revTPSS predicts that Sb_Si (site 1 of 2) in GeSi3O8 in Cmmm, orthorhombic (substitution level 1/6) (remark: doubtful) has a total spin magnetic moment of the cell of 0.250 Bohr magnetons and a highest spin magnetic moment among all atomic sites of 0.080 Bohr magnetons.

rVV10 predicts that neutral V_Si in silicon carbide (SiC) in Imm2, orthorhombic (biaxially strained by +2.25% in the (110) plane, cell of 32 atoms) has a total spin magnetic moment of the cell of 2 Bohr magnetons and a highest spin magnetic moment among all atomic sites of 0.324 Bohr magnetons.

BLYP predicts that Al_Si in CoMoSi in F-43m, cubic (with 12.5% aluminum) has a total spin magnetic moment of the cell of 4.698 Bohr magnetons and a highest spin magnetic moment among all atomic sites of 0.457 Bohr magnetons.

r²SCAN predicts that neutral H_i in ReO3-type tungsten(VI) oxide (supercell of 32 atoms) has a total spin magnetic moment of the cell of 1 Bohr magnetons and a highest spin magnetic moment among all atomic sites of 0.384 Bohr magnetons.

r²SCAN predicts that a neutral Al-on-As antisite in InAlAsP in Pmm2 (32-atom cell) (remark: doubtful) has a total spin magnetic moment of the cell of 0.212 Bohr magnetons and a highest spin magnetic moment among all atomic sites of 0.022 Bohr magnetons.

PBE+U predicts that N_O (site 1 of 2) in NbMnLiO4 in P4322, tetragonal (substitution level 1/16) has a total spin magnetic moment of the cell of 19 Bohr magnetons and a highest spin magnetic moment among all atomic sites of 4.618 Bohr magnetons.

PBEsol+U predicts that Cu substituting for Zn (site 2 of 2) in CdZn3O4 in Amm2 (8.33% Cu) has a total spin magnetic moment of the cell of 1 Bohr magnetons and a highest spin magnetic moment among all atomic sites of 0.753 Bohr magnetons.

RPBE+U predicts that neutral Mo_Zr in MoZrLi2O6 in R3, rhombohedral (supercell of 40 atoms) has a total spin magnetic moment of the cell of 2 Bohr magnetons and a highest spin magnetic moment among all atomic sites of 0.957 Bohr magnetons.

GGA-PBE predicts that Mn_Ti in PtTiSi in F-43m, cubic (with 25% manganese) has a total spin magnetic moment of the cell of 3 Bohr magnetons and a highest spin magnetic moment among all atomic sites of 3.493 Bohr magnetons.

r²SCAN gives Pd_Cu (6-fold site) in Cu2AgNaBa2O4 in P-1, triclinic (substitution level 1/6) a total spin magnetic moment of the cell of 1 Bohr magnetons and a highest spin magnetic moment among all atomic sites of 0.513 Bohr magnetons.

PBE+D3 predicts that neutral Al_Sb (next to 3 Al and 1 Ga) in Al3Ga2As3Sb2 in P1, triclinic (supercell of 30 atoms) (remark: doubtful) has a total spin magnetic moment of the cell of 0.166 Bohr magnetons and a highest spin magnetic moment among all atomic sites of 0.050 Bohr magnetons.

GGA-PBEsol gives Pb_Ga in GaInSc2O6 in R3, rhombohedral (substitution level 1/4) a total spin magnetic moment of the cell of 1 Bohr magnetons and a highest spin magnetic moment among all atomic sites of 0.237 Bohr magnetons.

r²SCAN+rVV10 gives F_S (site 3 of 3) in Mo3WS3Te5 in P1, triclinic (substitution level 1/6) a total spin magnetic moment of the cell of 1 Bohr magnetons and a highest spin magnetic moment among all atomic sites of 0.666 Bohr magnetons.

r²SCAN gives Fe_Mo in MoWS3Se in P3m1, trigonal (substitution level 1/4) a total spin magnetic moment of the cell of 2 Bohr magnetons and a highest spin magnetic moment among all atomic sites of 2.310 Bohr magnetons.

GGA-PBE gives neutral V_Cl in cesium chloride (CsCl) in Cmmm, orthorhombic (biaxially strained by -3% in the (110) plane, cell of 32 atoms) a total spin magnetic moment of the cell of 1.003 Bohr magnetons and a highest spin magnetic moment among all atomic sites of 0.016 Bohr magnetons.

revTPSS predicts that Ge_P (site 1 of 2) in cubic magnesium phosphide (substitution level 1/16) has a total spin magnetic moment of the cell of 1 Bohr magnetons and a highest spin magnetic moment among all atomic sites of 0.245 Bohr magnetons.